Task: estimate the HSEsol result for the (010) surface of Mg2Ba3As4 in C2/m (4.5 Å film).
Answer: ionization potential 2.94 eV

Q: What does N12 give for the (110) surface of ZrHfO4 in I41/amd (5.3 Å film)?
A: The ionization potential is 4.07 eV.

Q: What does GGA-PBEsol give for a (10-10) film of BaO (about 8 Å thick, with Ca for the outermost Ba)?
A: The ionization potential is 3.68 eV.

Task: estimate the HSE result for the (110) surface of RuTl2Cl2Br4 in C2/m (11.3 Å film) (remark: doubtful: this k-mesh is coarse for a metal).
Answer: ionization potential 6.77 eV

Task: estimate the LDA result for the (010) surface of AlYN2 in Pna21 (3.5 Å film).
Answer: ionization potential 3.92 eV

Q: What does LDA give for the (11-20) surface of InAl2PSb2 in P3m1 (6.4 Å film)?
A: The ionization potential is 5.16 eV.

Q: What does HSE give for the (010) surface of Ge2SeTe in Cm (4.0 Å film)?
A: The ionization potential is 5.29 eV.

Task: estimate the r²SCAN result for the (001) surface of TlI3 in Pnma (19.1 Å film).
Answer: ionization potential 6.44 eV

Task: estimate the N12 result for the (100) surface of SrCaTe4 in P4/nbm (10.3 Å film).
Answer: ionization potential 4.49 eV

Task: estimate the HSE result for the (010) surface of BiCuBaSe3 in P21/m (4.2 Å film).
Answer: ionization potential 4.85 eV

Task: estimate the r2SCAN+D4 result for the (100) surface of Cd3Mg2Se2Te3 in I-4m2 (4.5 Å film).
Answer: ionization potential 5.90 eV

Q: What does GGA-PBEsol give for the (100) surface of BaLi2SiTe4 in I-42m (7.5 Å film)?
A: The ionization potential is 5.68 eV.

Q: What does LDA give for the (10-10) surface of Zn2MgO3 in P-3m1 (5.2 Å film)?
A: The ionization potential is 5.10 eV.

Task: estimate the r²SCAN result for the (001) surface of wolframite-type MoMgO4 (9.8 Å film).
Answer: ionization potential 8.27 eV

Q: What does BEEF-vdW give for the (10-10) surface of SnFrAs in P63mc (7.3 Å film)?
A: The ionization potential is 3.05 eV.

Q: What does r2SCAN+D4 give for the (010) surface of BaSrCdAs2 in Cmc21 (8.7 Å film)?
A: The ionization potential is 2.68 eV.

Task: estimate the AM05 result for the (11-20) surface of LuLiSTe in P3m1 (8.2 Å film).
Answer: ionization potential 5.02 eV

Task: estimate the GGA-PBEsol result for the (11-20) surface of AlSiCN in P3m1 (7.7 Å film).
Answer: ionization potential 5.23 eV

Task: estimate the GGA-PBEsol result for the (110) surface of Rb3BAs2 in C2/c (6.5 Å film).
Answer: ionization potential 2.68 eV

Q: What does GGA-PBEsol give for a substitutional chlorine impurity at the selenium site (site 2 of 2) in a sheet of Mo4S5Se2Te (1 in 8) (remark: doubtful)?
A: The ionization potential is 3.90 eV.

Task: estimate the LDA result for an ultrathin sheet of Hf3S5Te in P31m (4 layers) (remark: doubtful).
Answer: ionization potential 5.94 eV

Task: estimate the GGA-PBEsol result for the (010) surface of CsAsH in C2/m (5.6 Å film).
Answer: ionization potential 1.62 eV

Q: What does GGA-PBEsol give for the (010) surface of GaAgO2 in Pna21 (14.2 Å film)?
A: The ionization potential is 6.81 eV.

Task: estimate the HSE result for the (110) surface of SnPb4Se5 in C2/m (8.1 Å film).
Answer: ionization potential 4.98 eV

Q: What does GGA-PBEsol give for a (010)-cut slab of PbS2 (about 10 Å thick)?
A: The ionization potential is 4.25 eV.

Q: What does LDA give for the (11-20) surface of SiSn in P63mc (6.3 Å film, hydrogen-capped)?
A: The ionization potential is 5.08 eV.

Task: estimate the rev-vdW-DF2 result for the (100) surface of Al2GaIn3N6 in C2 (9.9 Å film).
Answer: ionization potential 5.37 eV

Q: What does SG4 give for the (100) surface of Bi2Co2TaSc in Pmn21 (8.6 Å film)?
A: The ionization potential is 4.02 eV.

Q: What does HSE06+D3 give for a sheet of LiO2Cl in P42/ncm (2 layers)?
A: The ionization potential is 5.78 eV.

Task: estimate the GGA-PBEsol result for the (001) surface of EuI2 in P21/c (7.7 Å film).
Answer: ionization potential 3.65 eV

Q: What does GGA-PBEsol give for the (010) surface of MgCa5S6 in C2/m (11.8 Å film)?
A: The ionization potential is 4.40 eV.

Task: estimate the HSE result for the (110) surface of IrKCs2H6 in Fm-3m (9.3 Å film).
Answer: ionization potential 4.23 eV